LAK on r2SCAN geometries predicts that an In atom (bonded to 6 O; 3.65 Å from the defect) at an O vacancy (charge +2; the missing O was bonded to 2 In and 2 Zn; nearest metals Zn at 1.6 Å, Zn at 1.9 Å, In at 2.5 Å, In at 2.6 Å and Ga at 3.0 Å) in amorphous InGaZnO4 (cooled at 270 K/ps) (remark: such values missed their lab check, which had only other elements; a learned potential made the glass; includes a lasting rearrangement of the glass) has a QCC C_Q for In-115 of 169 MHz.